According to RPBE ΔSCF on r2SCAN+rVV10 geometries, a C atom (bonded to 2 H, N and C; C-N 1.47 Å, C-C 1.52 Å; one of 2 alike) of intact adsorbed SiH2(NEt2)2 on bare NiSi (010) substrate (Pnma axes, b < a, c) (coverage 0.44 per nm²) (remark: not checked against measurements; the thin slab distorts; the surface is metastable, as it has a lower form; a charge-transfer final state, so the main line may lie higher) has a core-level C 1s binding-energy shift (relative to C bonded to 2 H, N and C in gaseous SiH2(NEt2)2, after adding the adsorbate-free surface's work function) of -0.36 eV. According to optB88-vdW//rev-vdW-DF2, the reaction Mo((CH3)3CN)2(N(CH3)2)2* → Mo((CH3)3CN)2(CH3NCH2)(N(CH3)2)* + H* on Si-terminated tetragonal MoSi2(112) precovered with 3.6 I per nm² (1.65 nm² cell) (remark: the same calculation in rev-vdW-DF2 missed its lab check on clean surfaces' barriers; any barrier to entering the layer is left out) has an Ea,app (from the gas-phase reactant) of -1.12 eV. At the DFT-PBEsol level, hafnium solute at the Σ9 (114)[1-10] coincidence-site-lattice symmetric tilt boundary in bcc molybdenum (one solute atom per 0.84 nm²) (remark: only its sign in r2SCAN was checked against measurements) shows a Rice-Wang embrittlement energy per solute atom, signed negative for embrittlers and positive for cohesion enhancers, solute at its lowest-energy site on either fracture surface of 0.37 eV. According to TASK on r2SCAN+rVV10 geometries, a wurtzite-phase AlN (0001) layer between two grounded Ru (0001) contacts (8 cation planes thick, hcp Ru strained to fit the film, abrupt single-domain model, with 1/3 H added for each outermost cation at its top interface, at the bottom electrode) (remark: the same calculation in r2SCAN+rVV10 missed its lab check; sensitive to the k-mesh; includes any change in the interface's bonding) has an electron barrier with polarization pointing away from the electrode minus that with it pointing toward the electrode of -0.19 eV. At the DFT-r2SCAN level, a Zn atom (bonded to 4 O; 3.58 Å from the defect) at an O vacancy holding one H (charge -1; as H on metal; the missing O was bonded to 1 In and 3 Zn; nearest metals Zn at 1.6 Å, Zn at 1.9 Å, In at 2.1 Å, Zn at 2.5 Å and Zn at 3.1 Å) in amorphous In-Zn oxide (In:Zn = 1:5) (remark: such values missed their lab check; a learned potential made the glass; it may ionize in a larger cell; metals trap two of the electrons, and in HSE06 such forms are almost never as stable as charge +1) shows a zinc-67 quadrupolar coupling C_Q of -16.3 MHz and an EFG asymmetry parameter η of 0.86. According to DFT-r2SCAN, Au diffusing interstitially in bixbyite Y2O3 (path: the lowest for long-range travel, charge +1) (remark: not checked against measurements) has a lowest principal value of the elastic dipole difference, saddle point minus orientation-averaged ground state (positive = expansive) of -5.1 eV, a middle principal value of the elastic dipole difference between the transition state and the orientational average of the ground state, positive for expansion of 0.0 eV and a max. principal value of the migration dipole tensor, transition state minus orientational average of the ground state (> 0 for expansion) of 1.4 eV. At the r2SCAN ΔSCF on r2SCAN+rVV10 geometries level, a C atom (bonded to 3 H and C; one of 6 alike) of intact adsorbed SiH2(NHtBu)2 on amorphous SiO2 after drying, with 1.4 free OH/nm² and exposed, strained Si centers (coverage 0.69 per nm²) (remark: its lab check passed, but had no case like this; one small patch, and a learned potential made the glass; the surface is metastable, as it has a lower form) shows a C 1s core-level binding energy (CLBE, from the surface's pre-adsorption vacuum level, aligned to one measured peak) of 290.83 eV. According to optB88-vdW//rev-vdW-DF2, the reaction CoCp(CO)2* → Co(cyclo[CCHCHCHCH])(CO)2* + H* on Si-terminated CoSi2(111) precovered with 2.7 N(CH3)2 per nm² (1.49 nm² cell) (remark: the same calculation in rev-vdW-DF2 missed its lab check on clean surfaces' barriers) has an ETS − EIS, with the adsorbed reactant as initial state of 1.32 eV, an Ea,app (from the gas-phase reactant) of 0.00 eV and a coverage-induced shift of the transition-state energy from its clean-surface value, both relative to the gas phase of 0.36 eV. According to PBEsol on HSE06 geometries, interstitial H (charge -1; 1.1 Å into the amorphous Al2O3 from the interface; nearest its centre are H at 0.0 Å, Ga at 1.6 Å and Al at 2.3 Å) in a stack of a-Al2O3/β-Ga2O3(-201) (remark: atoms' shifts narrowly missed their lab check; one small model of the interface; the glass has partly ordered) has an initial-state O 1s core-electron binding energy shift (ΔCEBE) induced by the defect on one atom lying 2.6 Å from its centre, the 2nd of 3 classes at that radius from highest to lowest value of -0.70 eV, a defect-induced initial-state O 1s binding-energy shift for one atom 2.6 Å from the defect center (highest value among 3 site types at that distance) of -0.17 eV, a defect-induced initial-state ΔEB(O 1s) for one atom at a distance of 2.7 Å from the defect center of -0.68 eV, a defect-induced initial-state ΔEB(O 1s) for one atom at a distance of 3.0 Å from the defect center of -0.26 eV, a defect-induced initial-state ΔEB(Al 2p) for one atom at a distance of 3.1 Å from the defect center of -0.26 eV and a defect-induced initial-state ΔEB(O 1s) for one atom at a distance of 3.3 Å from the defect center of -0.33 eV. According to rev-vdW-DF2, *Al(CH2CHCH2)I → *AlI + *CH2CHCH2 on the Al-terminated (100) facet of NiAl (remark: the saddle has no imaginary mode on a rigid slab; the barrier may be too low, as DFT didn't follow the whole path) has a breaking Al-C bond distance at the TS of 2.52 angstrom, a Bader charge on the adsorbate in the transition state (net) of -2.31 e and a ZPE correction to the forward barrier of -0.03 eV. At the PBE0-D3(BJ)/SMD//B3LYP-D4 level, the aqueous cleavage of the Si-N bond of Si(OPO(OH)2)(OH)2-NHSiH3 (a cluster model of nitride in phosphoric acid) by HO2⁻ (keeping its O-O bond) (3 further explicit waters, etchant at 1 mol/L, associative path) (remark: this method missed its lab check) shows a Gibbs free energy of the reactant complex relative to the separated reactants at 25 °C of -98.0 kJ mol⁻¹, a ΔG(separated reactants → TS1) for Si-O formation with 2 H transfers at 25 °C of -40.4 kJ mol⁻¹, a relative Gibbs energy of the intermediate adduct (25 °C, separated reactants taken as zero) of -77.0 kJ mol⁻¹, a Gibbs free energy of TS2 (Si–N bond cleavage) relative to the separated reactants at 25 °C of -59.8 kJ mol⁻¹ and a ΔG of the product complex vs. separated reactants (25 °C) of -106.4 kJ mol⁻¹. According to r2SCAN ΔSCF on r2SCAN+rVV10 geometries, an I atom (bonded to Si, and to Hf of the surface) of intact adsorbed SiI4 on (-111)-oriented monoclinic HfO2 after surface hydroxylation (2.3 × 10¹⁴ terminal and 2.3 × 10¹⁴ bridging OH groups/cm²) (coverage 0.76 per nm²) (remark: its lab check passed, but had no case like this; partly dissociated, with a bond stretched by over 18%; at best metastable, as a reacted form is lower) has an I 3d5/2 core-level binding energy (CLBE, from the surface's pre-adsorption vacuum level, aligned to one measured peak) of 624.82 eV. At the r2SCAN+rVV10 level, the Br_S defect in stibnite Sb2S3 (Pnma) (on the 4c site with 3 Sb neighbours at a mean 2.75 Å) shows a QTAIM charge of the Br atom with the defect in the +1 charge state of -0.54 e and a QTAIM charge of the Br atom with the defect in the -1 charge state of -0.55 e. At the RPBE//r2SCAN+rVV10 level, the reaction Ti(NMe2)4 → Ti(NMe2)3* + NMe2* (dissociative adsorption) on Au(111) clean surface (1.16 nm² cell) (remark: not checked against measurements) shows a binding energy before reaction (negative if bound) of 1.70 eV, a reaction energy relative to the separated reactants of 2.24 eV and a reaction energy relative to the separated reactants, product at the best site found of 2.23 eV. According to G0W0@ωB97X-D3(BJ)//ωB97X-D3(BJ), gaseous SiF2(NH2)2 (name: diaminodifluorosilane) has an EB of occupied level 7 (numbered from the HOMO, degenerate levels grouped) of 17.0 eV, an EB of occupied level 8 (numbered from the HOMO, degenerate levels grouped) of 17.8 eV, an EB of occupied level 9 (numbered from the HOMO, degenerate levels grouped) of 17.8 eV and an EB of occupied level 10 (numbered from the HOMO, degenerate levels grouped) of 19.4 eV. At the DFT-r2SCAN level, Zn on Mo's site in Mo3Al (Pm-3n) (remark: not checked against measurements) shows a heat of solution of zinc (references: bulk Zn and bulk Mo) of 1.64 eV.